{"compound": "YZnGa", "space_group": "P63mc, #186", "method": "GGA-PBEsol", "heat of formation [eV/atom]": -0.64}
{"compound": "Nb4CN3", "space_group": "Pm", "method": "r2SCAN meta-GGA", "heat of formation [eV/atom]": -0.89}
{"compound": "Ag2AuTlTiTe4", "space_group": "P-42m, #111", "method": "DFT-LDA", "remark": "doubtful: it includes the strain energy of another functional's geometry", "heat of formation [eV/atom]": -0.17}
{"compound": "VSnS2Se2", "space_group": "P-3m1, #164", "method": "HSE06+D3(BJ)", "heat of formation [eV/atom]": -0.70}
{"compound": "TlAl3P4", "space_group": "P3m1", "method": "HSE06 hybrid DFT", "heat of formation [eV/atom]": -0.47}
{"compound": "stannite Ag2CdGeSe4", "method": "vdW-DF2", "heat of formation [eV/atom]": -0.31}
{"compound": "ordered In0.75Al0.25Sb", "space_group": "R3m, #160", "method": "GGA-PBEsol", "heat of formation [eV/atom]": -0.07}
{"compound": "PtAlGe", "space_group": "F-43m", "method": "PBEsol+SOC", "heat of formation [eV/atom]": -0.65}